Relaxed structures from a DFT study of a Si dangling bond (backed by two Si and one O) near the interface of Al2O3 on Si(001)

They can include metastable forms and reference structures, such as a clean host or a free molecule. Learned potentials proposed many of the starting structures, and made any amorphous part.

A reaction's end (Al54ClH4O93Si104, net moment 1 μB), relaxed in r2SCAN under constraints:
256
Lattice="10.8885 0 0 0 10.8885 0 0.0498 0.3116 31.9149" pbc="T T T"
O 1.314 4.271 0.054
O 3.987 7.076 0.101
Si 8.317 2.583 0.531
Si 0.11 5.354 0.543
Si 5.082 5.923 0.5
Si 7.734 8.702 0.65
Si 6.038 10.368 0.632
Si 10.637 0.452 0.662
Si 2.996 8.233 0.714
Si 2.204 3.399 1.13
Si 1.331 6.963 1.822
Si 6.856 1.338 1.872
Si 9.485 4.166 1.89
Si 6.744 6.954 1.869
Si 9.466 9.704 1.887
Si 1.301 1.499 2.042
Si 4.114 4.335 1.952
Si 4.255 9.65 2.022
Si 5.471 2.82 3.158
Si 8.144 5.58 3.192
Si 10.885 8.32 3.19
Si 2.795 0.147 3.251
Si 2.665 5.624 3.29
Si 8.177 0.122 3.373
Si 10.812 2.867 3.362
Si 5.495 8.259 3.405
Si 4.105 1.535 4.617
Si 6.795 4.208 4.567
Si 9.516 6.954 4.577
Si 1.371 9.674 4.576
Si 9.497 1.504 4.731
Si 1.338 4.242 4.658
Si 4.043 6.945 4.69
Si 6.839 9.637 4.728
Si 0.026 0.129 5.987
Si 5.446 0.156 6.005
Si 2.722 2.876 5.987
Si 8.124 2.888 6.016
Si 5.439 5.558 5.968
Si 10.874 5.611 5.99
Si 2.701 8.335 6.001
Si 8.206 8.278 6.032
Si 4.089 4.221 7.344
Si 6.806 6.914 7.348
Si 1.374 1.496 7.352
Si 6.794 1.515 7.383
Si 9.518 4.241 7.352
Si 1.355 6.964 7.36
Si 4.07 9.681 7.358
Si 9.568 9.664 7.358
Si 2.718 0.137 8.728
Si 8.196 0.142 8.705
Si 5.432 2.881 8.724
Si 10.883 2.86 8.699
Si 2.737 5.588 8.696
Si 8.17 5.585 8.728
Si 0.018 8.324 8.731
Si 5.446 8.301 8.697
Si 1.366 4.226 10.046
Si 4.081 1.506 10.06
Si 9.537 1.5 10.101
Si 6.815 4.222 10.085
Si 4.101 6.934 10.08
Si 9.531 6.976 10.067
Si 1.362 9.671 10.112
Si 6.831 9.66 10.052
Si 5.49 0.172 11.379
Si 2.708 2.845 11.402
Si 10.899 5.609 11.385
Si 2.731 8.287 11.435
Si 10.886 0.135 11.49
Si 8.147 2.85 11.454
Si 5.504 5.607 11.455
Si 8.179 8.315 11.452
Si 4.132 4.169 12.704
Si 9.512 4.282 12.723
Si 4.154 9.678 12.686
Si 1.374 1.512 12.824
Si 1.353 6.926 12.796
Si 6.804 1.473 12.85
Si 6.875 6.958 12.868
Si 9.492 9.672 12.866
Si 2.797 5.512 14.019
Si 10.819 2.936 14.072
Si 5.502 8.416 14.115
Si 2.827 10.982 14.075
Si 5.423 2.853 14.176
Si 8.246 5.563 14.242
Si 10.852 8.269 14.183
Si 8.126 11.027 14.292
Si 4.124 6.964 15.269
Si 1.422 4.183 15.378
Si 1.409 9.667 15.387
Si 9.479 1.65 15.533
Si 6.8 4.185 15.548
Si 4.082 1.459 15.569
Si 9.577 6.929 15.7
Si 6.745 9.67 15.732
Si 0.438 0.6 16.435
Si 2.146 2.274 16.58
Si 2.653 8.132 16.628
Si 5.661 5.896 16.655
Si 0.503 5.797 16.772
Si 7.94 2.724 17.048
Si 7.955 8.086 17.039
Si 5.579 0.422 17.107
O 1.555 7.011 17.187
O 6.834 6.886 17.306
O 6.955 1.376 17.52
H 4.858 5.362 17.771
O 3.597 8.716 17.79
H 0.124 0.317 17.864
O 2.211 2.348 18.243
O 0.424 5.023 18.216
O 8.511 8.745 18.401
O 8.285 3.348 18.473
O 5.187 0.367 18.745
Al 1.084 3.622 19.25
Al 1.626 0.847 19.288
O 1.527 10.022 19.265
Al 7.03 0.884 19.412
Al 3.754 8.27 19.448
O 8.794 0.613 19.604
O 2.529 4.676 19.567
O 5.459 7.63 19.575
O 0.357 2.051 19.683
Al 1.189 6.046 19.743
O 5.449 4.702 19.818
O 7.947 5.621 19.849
Al 8.664 9.638 19.932
Al 6.284 6.168 20.001
O 2.276 7.471 20.002
Al 7.641 3.784 20.144
O 10.718 7.205 20.083
O 6.597 2.296 20.317
Al 0.885 8.779 20.343
O 6.923 10.165 20.325
Al 4.443 11.084 20.428
O 2.897 1.035 20.522
Al 9.847 1.603 20.63
Al 3.928 4.43 20.558
O 0.326 4.674 20.588
Al 9.148 6.636 20.692
O 4.302 9.387 20.712
O 10.201 9.636 20.79
Al 6.047 8.699 20.974
O 8.113 8.113 21.08
O 9.09 3.138 21.16
O 4.153 3.031 21.6
O 6.125 6.64 21.757
O 5.244 0.731 21.925
O 10.643 0.939 22.045
O 6.951 4.065 22.041
O 3.432 5.489 21.998
Al 2.843 1.905 22.064
Al 5.868 2.506 22.055
Al 10.464 4.442 22.147
O 1.412 9.218 22.097
O 9.111 5.694 22.221
O 1.56 3.113 22.399
Al 10.682 10.041 22.501
Al 4.675 6.474 22.731
O 6.254 9.139 22.737
O 7.385 1.677 22.907
Al 8.243 8.451 22.878
Al 6.702 10.932 22.896
Al 8.352 3.121 22.964
Al 2.199 4.649 22.986
O 0.747 5.612 23.054
Al 7.249 5.58 23.083
O 4.008 7.971 23.247
O 10.032 8.309 23.163
O 8.393 10.226 23.234
O 2.215 0.893 23.345
O 10.099 3.171 23.447
Al 2.458 8.782 23.4
Al 0.468 1.812 23.518
O 5.292 2.749 23.931
Al 0.049 7.002 23.941
O 7.69 7.15 23.939
O 5.515 5.58 23.964
O 10.809 10.813 24.238
O 7.978 4.353 24.295
Al 5.014 9.182 24.258
O 2.999 4.168 24.463
O 5.767 10.831 24.488
O 1.494 7.855 24.566
Al 4.773 4.222 24.693
O 3.239 9.759 24.723
Al 9.191 10.477 24.815
Al 2.191 0.446 25.104
Al 5.116 1.437 25.054
O 1.085 2.054 25.32
O 10.293 6.16 25.349
Al 8.906 5.065 25.573
Al 7.442 7.684 25.626
O 5.747 8.288 25.618
O 3.498 1.589 25.691
O 8.621 9.031 25.669
Al 2.379 3.134 25.892
O 8.593 0.594 26.152
Al 2.037 8.452 26.189
O 7.762 6.105 26.424
O 5.942 2.036 26.503
O 4.538 4.349 26.467
O 1.507 10.234 26.471
O 1.872 4.855 26.665
O 3.505 7.428 26.718
O 9.902 4.235 26.799
Al 0.294 5.76 26.921
Al 7.404 1.377 27.132
Al 3.449 5.701 27.059
O 0.836 7.525 27.168
Al 8.307 9.755 27.32
Al 5.219 8.075 27.373
Al 4.779 2.838 27.649
O 7.284 8.306 27.634
O 2.872 2.883 27.804
Al 0.504 10.913 27.786
O 10.004 9.758 27.927
Al 9.686 2.999 27.984
O 7.976 2.661 28.135
Al 7.639 6.609 28.144
O 5.691 6.526 28.218
O 7.119 10.882 28.181
O 10.598 1.533 28.343
O 4.731 9.334 28.415
O 9.443 6.946 28.53
Al 10.685 8.163 28.465
O 4.553 1.281 28.672
O 0.494 5.287 28.695
Al 1.912 4.25 28.762
O 3.344 5.328 28.836
O 5.633 3.772 28.934
Al 5.518 10.711 28.972
O 1.879 11.061 28.991
Al 2.849 1.653 29.204
O 7.958 5.257 29.276
Al 5.031 5.393 29.389
Al 7.325 3.648 29.503
Al 9.8 5.452 29.61
O 9.832 3.551 29.678
O 1.544 2.837 29.819
O 0.621 8.66 29.846
Al 10.838 2.135 30.16
Al 1.443 10.017 30.379
O 5.744 11.009 30.844
H 5.16 0.935 30.922
O 0.393 0.481 31.033
O 5.551 5.597 31.005
O 7.478 3.136 31.135
O 10.195 6.086 31.176
H 8.163 8.666 31.162
Cl 3.727 2.064 31.335
O 2.638 9.622 31.51
O 9.74 2.004 31.871

A reaction's end (Al54ClH4O93Si104, net moment 1 μB), relaxed in r2SCAN:
256
Lattice="10.8885 0 0 0 10.8885 0 0.0498 0.3116 31.9149" pbc="T T T"
O 1.407 4.194 0.117
O 4.009 7.073 0.091
Si 8.299 2.54 0.504
Si 5.078 5.905 0.534
Si 0.194 5.288 0.561
Si 10.651 0.451 0.676
Si 3.014 8.229 0.703
Si 7.721 8.722 0.674
Si 6.037 10.411 0.687
Si 2.45 3.176 0.876
Si 1.354 6.954 1.818
Si 6.875 1.354 1.924
Si 9.483 4.152 1.853
Si 6.755 6.95 1.868
Si 9.481 9.699 1.887
Si 1.321 1.515 2.046
Si 4.088 4.341 2.009
Si 4.244 9.655 2.025
Si 5.47 2.834 3.192
Si 8.164 5.58 3.174
Si 0.005 8.301 3.179
Si 2.801 0.152 3.264
Si 10.801 2.868 3.348
Si 2.673 5.662 3.326
Si 8.219 0.122 3.385
Si 5.514 8.267 3.394
Si 4.117 1.528 4.634
Si 6.823 4.214 4.57
Si 9.526 6.947 4.572
Si 1.382 9.658 4.572
Si 9.532 1.5 4.739
Si 1.332 4.25 4.652
Si 4.072 6.955 4.697
Si 6.857 9.643 4.728
Si 0.049 0.122 5.984
Si 5.455 0.158 6.005
Si 2.73 2.872 5.972
Si 8.152 2.886 6.008
Si 5.46 5.56 5.962
Si 10.87 5.619 5.986
Si 2.715 8.329 5.997
Si 8.222 8.27 6.022
Si 1.389 1.495 7.347
Si 4.097 4.223 7.33
Si 6.821 6.915 7.347
Si 9.58 9.66 7.35
Si 6.813 1.514 7.375
Si 9.531 4.242 7.354
Si 1.365 6.961 7.355
Si 4.084 9.678 7.355
Si 2.734 0.139 8.716
Si 8.211 0.141 8.692
Si 5.441 2.88 8.704
Si 10.893 2.854 8.69
Si 2.75 5.588 8.684
Si 8.183 5.587 8.721
Si 0.028 8.32 8.719
Si 5.457 8.298 8.688
Si 4.096 1.506 10.048
Si 1.378 4.224 10.034
Si 6.843 9.66 10.04
Si 9.547 1.498 10.093
Si 6.821 4.222 10.071
Si 4.111 6.933 10.07
Si 9.541 6.977 10.06
Si 1.372 9.672 10.099
Si 5.501 0.172 11.365
Si 2.719 2.844 11.388
Si 8.153 2.849 11.44
Si 0.022 5.609 11.371
Si 5.512 5.606 11.442
Si 2.739 8.287 11.421
Si 8.187 8.316 11.44
Si 10.895 0.136 11.478
Si 4.14 4.17 12.694
Si 9.517 4.285 12.709
Si 4.162 9.68 12.673
Si 1.383 1.514 12.814
Si 6.812 1.474 12.84
Si 1.359 6.928 12.784
Si 6.882 6.959 12.857
Si 9.499 9.674 12.855
Si 2.803 5.514 14.007
Si 10.823 2.938 14.058
Si 5.508 8.416 14.103
Si 2.835 10.982 14.062
Si 5.43 2.854 14.165
Si 8.253 5.566 14.23
Si 10.856 8.269 14.171
Si 8.133 0.141 14.282
Si 4.129 6.966 15.262
Si 1.425 4.188 15.365
Si 1.416 9.667 15.375
Si 9.483 1.654 15.526
Si 6.806 4.189 15.537
Si 4.085 1.462 15.56
Si 9.579 6.934 15.694
Si 6.749 9.671 15.723
Si 0.447 0.603 16.421
Si 2.147 2.281 16.566
Si 5.667 5.898 16.646
Si 2.655 8.131 16.62
Si 0.504 5.8 16.763
Si 7.94 2.728 17.04
Si 7.953 8.09 17.037
Si 5.58 0.423 17.095
O 1.559 7.01 17.188
O 6.832 6.89 17.314
O 6.954 1.38 17.517
H 4.864 5.36 17.762
O 3.589 8.72 17.791
H 0.142 0.327 17.855
O 2.195 2.356 18.235
O 0.42 5.029 18.212
O 8.499 8.748 18.409
O 8.273 3.349 18.473
O 5.189 0.369 18.741
Al 1.078 3.625 19.241
Al 1.617 0.852 19.275
O 1.52 10.026 19.278
Al 7.021 0.893 19.404
Al 3.738 8.28 19.449
O 8.785 0.618 19.605
O 2.522 4.679 19.569
O 5.443 7.637 19.586
O 0.354 2.055 19.696
Al 1.177 6.051 19.732
O 5.449 4.703 19.824
O 7.937 5.628 19.852
Al 8.653 9.647 19.933
Al 6.275 6.177 19.997
O 2.264 7.475 20.007
Al 7.623 3.79 20.135
O 10.705 7.21 20.085
O 6.586 2.298 20.321
Al 0.873 8.78 20.346
O 6.913 10.179 20.339
Al 4.44 0.204 20.421
O 2.894 1.047 20.509
Al 9.834 1.612 20.63
Al 3.922 4.434 20.555
O 0.318 4.679 20.586
Al 9.132 6.649 20.69
O 4.289 9.398 20.716
O 10.188 9.639 20.799
Al 6.034 8.712 20.975
O 8.096 8.122 21.087
O 9.074 3.148 21.159
O 4.143 3.041 21.608
O 6.119 6.638 21.763
O 5.224 0.739 21.933
O 3.422 5.496 21.997
O 10.61 0.944 22.059
Al 2.837 1.903 22.056
Al 5.856 2.509 22.056
O 6.937 4.068 22.052
Al 10.439 4.456 22.136
O 1.397 9.212 22.106
O 9.093 5.71 22.225
O 1.552 3.111 22.4
Al 10.671 10.043 22.507
Al 4.666 6.479 22.729
O 6.237 9.141 22.746
O 7.369 1.681 22.916
Al 8.222 8.456 22.885
Al 6.684 10.937 22.903
Al 8.335 3.129 22.966
Al 2.185 4.654 22.975
O 0.731 5.614 23.053
Al 7.235 5.589 23.083
O 10.012 8.315 23.175
O 2.194 0.893 23.334
O 3.998 7.971 23.263
O 8.373 10.228 23.255
O 10.082 3.19 23.441
Al 2.442 8.774 23.407
Al 0.456 1.84 23.497
O 5.277 2.753 23.946
Al 10.921 7.003 23.937
O 5.5 5.591 23.971
O 7.669 7.157 23.956
O 7.96 4.363 24.305
Al 4.997 9.182 24.275
O 10.809 10.795 24.252
O 2.985 4.176 24.459
O 5.74 10.834 24.496
O 1.483 7.843 24.575
Al 4.76 4.231 24.694
O 3.207 9.754 24.738
Al 9.186 10.468 24.826
Al 2.136 0.441 25.088
Al 5.073 1.435 25.056
O 1.049 2.069 25.303
O 10.273 6.171 25.349
Al 8.884 5.08 25.582
Al 7.42 7.69 25.641
O 3.452 1.581 25.681
O 5.73 8.31 25.658
O 8.598 9.035 25.698
Al 2.352 3.138 25.864
O 8.581 0.598 26.157
Al 2.021 8.46 26.192
O 5.891 2.023 26.521
O 4.536 4.373 26.473
O 7.75 6.12 26.458
O 1.473 10.236 26.477
O 1.872 4.876 26.661
O 9.899 4.243 26.791
O 3.495 7.46 26.765
Al 0.286 5.767 26.907
Al 7.383 1.395 27.112
Al 3.447 5.725 27.069
O 0.814 7.532 27.172
Al 8.277 9.772 27.342
Al 5.22 8.115 27.433
Al 4.765 2.877 27.655
O 7.262 8.326 27.681
O 2.843 2.891 27.769
Al 0.471 10.901 27.791
Al 9.685 3.002 27.972
O 9.973 9.759 27.951
O 7.967 2.692 28.093
Al 7.629 6.626 28.184
O 7.091 10.923 28.19
O 10.588 1.533 28.345
O 5.68 6.55 28.268
Al 10.668 8.165 28.476
O 4.74 9.373 28.496
O 9.429 6.951 28.569
O 4.514 1.338 28.747
Al 1.901 4.257 28.741
O 0.48 5.276 28.68
O 3.341 5.315 28.842
O 5.64 3.789 28.93
Al 5.506 10.774 29.029
O 1.864 11.05 28.98
Al 2.789 1.653 29.123
O 7.953 5.269 29.329
Al 5.023 5.398 29.422
Al 7.335 3.65 29.488
Al 9.809 5.451 29.626
O 9.813 3.544 29.675
O 1.542 2.825 29.81
O 0.62 8.661 29.846
Al 10.819 2.124 30.168
Al 1.448 10.01 30.384
H 6.246 1.222 30.846
O 5.935 11.178 30.857
O 0.424 0.485 31.044
O 5.533 5.538 31.047
O 7.432 2.953 31.072
O 10.306 6.032 31.176
H 8.121 8.726 31.167
Cl 3.779 2.356 31.412
O 2.671 9.623 31.487
O 9.736 1.98 31.845

A reaction's end (Al54ClH4O93Si104, net moment 1 μB), relaxed in r2SCAN under constraints:
256
Lattice="10.8885 0 0 0 10.8885 0 0.0498 0.3116 31.9149" pbc="T T T"
O 1.232 4.389 0.129
O 3.974 7.046 0.138
Si 8.319 2.595 0.545
Si 5.076 5.895 0.529
Si 0.032 5.432 0.581
Si 6.084 10.345 0.626
Si 10.671 0.494 0.692
Si 2.355 3.3 0.656
Si 2.983 8.209 0.729
Si 7.776 8.687 0.672
Si 6.85 1.344 1.871
Si 9.448 4.197 1.914
Si 4.038 4.304 1.924
Si 1.302 6.995 1.859
Si 6.741 6.959 1.875
Si 9.488 9.727 1.899
Si 1.358 1.629 1.988
Si 4.255 9.665 1.995
Si 5.443 2.837 3.146
Si 2.789 0.194 3.215
Si 8.122 5.601 3.221
Si 10.883 8.355 3.227
Si 10.812 2.892 3.349
Si 2.663 5.642 3.29
Si 8.181 0.139 3.374
Si 5.491 8.279 3.392
Si 4.105 1.541 4.608
Si 6.776 4.212 4.566
Si 9.509 6.975 4.588
Si 1.388 9.714 4.57
Si 9.511 1.524 4.714
Si 1.335 4.262 4.651
Si 4.043 6.957 4.671
Si 6.837 9.651 4.723
Si 0.033 0.154 5.984
Si 5.447 0.17 6.001
Si 2.722 2.886 5.974
Si 8.13 2.902 6.004
Si 5.428 5.57 5.964
Si 10.872 5.631 5.987
Si 8.2 8.296 6.037
Si 2.707 8.352 5.988
Si 4.081 4.234 7.341
Si 9.518 4.256 7.348
Si 6.8 6.927 7.347
Si 1.376 1.516 7.353
Si 6.801 1.529 7.376
Si 1.359 6.984 7.354
Si 4.075 9.691 7.355
Si 9.571 9.684 7.354
Si 2.721 0.151 8.723
Si 8.199 0.157 8.704
Si 5.433 2.896 8.715
Si 10.884 2.877 8.7
Si 2.735 5.604 8.695
Si 8.171 5.599 8.724
Si 0.02 8.34 8.725
Si 5.447 8.314 8.699
Si 1.367 4.242 10.046
Si 6.835 9.673 10.05
Si 4.086 1.518 10.053
Si 9.54 1.514 10.099
Si 6.816 4.235 10.08
Si 4.103 6.946 10.079
Si 9.533 6.99 10.061
Si 1.365 9.684 10.107
Si 5.493 0.185 11.376
Si 2.713 2.858 11.398
Si 10.9 5.625 11.384
Si 2.732 8.3 11.433
Si 8.182 8.328 11.45
Si 10.89 0.148 11.487
Si 8.148 2.863 11.452
Si 5.507 5.619 11.453
Si 4.137 4.18 12.703
Si 9.513 4.296 12.722
Si 4.158 9.691 12.684
Si 1.379 1.525 12.822
Si 6.807 1.486 12.849
Si 1.355 6.939 12.795
Si 6.879 6.97 12.867
Si 9.497 9.684 12.864
Si 2.799 5.523 14.017
Si 10.822 2.948 14.069
Si 5.506 8.428 14.113
Si 2.832 10.994 14.073
Si 5.427 2.865 14.177
Si 8.249 5.574 14.243
Si 10.856 8.281 14.183
Si 8.13 0.15 14.289
Si 4.128 6.975 15.267
Si 1.426 4.193 15.376
Si 1.415 9.678 15.387
Si 9.483 1.66 15.53
Si 4.087 1.469 15.569
Si 6.804 4.195 15.551
Si 9.582 6.939 15.699
Si 6.749 9.68 15.73
Si 0.442 0.611 16.433
Si 2.15 2.284 16.579
Si 2.659 8.141 16.628
Si 5.664 5.907 16.655
Si 0.508 5.806 16.772
Si 7.946 2.731 17.049
Si 7.959 8.096 17.037
Si 5.584 0.431 17.107
O 1.56 7.021 17.183
O 6.837 6.898 17.302
O 6.961 1.384 17.52
H 4.86 5.375 17.772
O 3.604 8.72 17.792
H 0.127 0.325 17.861
O 2.216 2.356 18.242
O 0.432 5.031 18.215
O 8.516 8.754 18.399
O 8.295 3.353 18.474
O 5.193 0.374 18.745
Al 1.631 0.854 19.288
Al 1.087 3.629 19.25
O 1.53 10.029 19.264
Al 7.037 0.888 19.414
Al 3.762 8.272 19.45
O 8.8 0.616 19.605
O 2.531 4.681 19.574
O 5.465 7.632 19.58
O 0.362 2.057 19.68
Al 1.194 6.051 19.747
O 5.449 4.707 19.819
O 7.952 5.623 19.852
Al 8.67 9.64 19.933
Al 6.288 6.168 20.01
O 2.282 7.476 20.002
Al 7.652 3.786 20.147
O 10.723 7.21 20.084
O 6.605 2.301 20.317
Al 0.891 8.784 20.343
O 6.929 10.168 20.325
Al 4.448 0.202 20.429
O 2.902 1.042 20.522
Al 9.854 1.605 20.63
Al 3.931 4.434 20.564
O 0.324 4.68 20.587
Al 9.155 6.635 20.695
O 4.307 9.393 20.711
O 10.206 9.638 20.791
Al 6.052 8.705 20.974
O 8.118 8.113 21.08
O 9.097 3.138 21.163
O 4.159 3.035 21.604
O 6.132 6.638 21.764
O 5.252 0.735 21.924
O 10.656 0.941 22.04
O 6.958 4.067 22.044
O 3.437 5.492 22.006
Al 2.844 1.913 22.064
Al 5.874 2.51 22.057
O 1.419 9.222 22.098
Al 10.474 4.441 22.151
O 9.118 5.692 22.224
O 1.563 3.122 22.398
Al 10.687 10.044 22.501
Al 4.683 6.474 22.739
O 6.258 9.143 22.737
O 7.39 1.68 22.91
Al 8.253 8.453 22.877
Al 6.708 10.936 22.893
Al 8.36 3.123 22.967
Al 2.204 4.654 22.995
O 0.751 5.615 23.061
Al 7.257 5.581 23.087
O 4.015 7.973 23.247
O 10.04 8.31 23.168
O 8.403 10.231 23.217
O 2.221 0.901 23.346
Al 2.465 8.785 23.401
Al 0.472 1.807 23.524
O 10.106 3.169 23.451
O 5.298 2.754 23.934
O 7.697 7.152 23.937
O 5.521 5.58 23.973
Al 0.055 7.004 23.95
O 10.81 10.822 24.233
O 7.989 4.354 24.298
Al 5.021 9.187 24.256
O 3 4.172 24.474
O 5.78 10.835 24.49
O 1.502 7.86 24.571
Al 4.776 4.223 24.702
O 3.252 9.768 24.715
Al 9.189 10.496 24.804
Al 2.207 0.45 25.104
Al 5.13 1.441 25.059
O 1.094 2.051 25.326
O 10.302 6.164 25.363
Al 8.914 5.066 25.579
Al 7.443 7.685 25.622
O 5.75 8.286 25.615
O 3.511 1.591 25.696
O 8.605 9.05 25.652
Al 2.383 3.133 25.903
O 8.61 0.627 26.132
Al 2.041 8.452 26.195
O 7.758 6.102 26.416
O 5.952 2.048 26.509
O 4.535 4.345 26.478
O 1.514 10.236 26.462
O 1.871 4.849 26.685
O 3.509 7.424 26.719
O 9.903 4.242 26.818
Al 0.29 5.765 26.95
Al 7.422 1.394 27.124
Al 3.448 5.699 27.068
O 0.848 7.53 27.182
Al 8.306 9.755 27.306
Al 5.221 8.071 27.367
O 7.297 8.301 27.63
Al 4.782 2.836 27.661
O 2.87 2.865 27.817
Al 0.502 10.921 27.771
O 10.004 9.765 27.897
Al 9.694 3.01 28.009
Al 7.645 6.601 28.138
O 7.985 2.66 28.159
O 5.695 6.528 28.222
O 7.134 10.884 28.152
O 10.624 1.552 28.354
O 4.739 9.347 28.389
O 9.458 6.925 28.498
Al 10.673 8.172 28.457
O 4.573 1.282 28.686
O 0.509 5.285 28.724
Al 1.926 4.243 28.772
O 3.351 5.328 28.843
O 5.626 3.773 28.953
Al 5.549 10.704 28.96
O 1.861 11.036 28.984
Al 2.857 1.605 29.209
O 7.965 5.254 29.275
Al 5.035 5.404 29.404
Al 7.318 3.653 29.516
Al 9.806 5.461 29.632
O 9.86 3.557 29.702
O 1.598 2.836 29.868
O 0.547 8.674 29.865
Al 10.866 2.143 30.179
Al 1.41 10.011 30.386
O 5.85 10.943 30.817
H 5.138 0.77 30.916
O 5.557 5.602 31.018
O 0.397 0.497 31.051
O 7.484 3.152 31.148
O 10.121 6.139 31.198
H 8.199 8.663 31.181
Cl 3.607 1.549 31.405
O 2.591 9.539 31.496
O 9.745 2.022 31.899
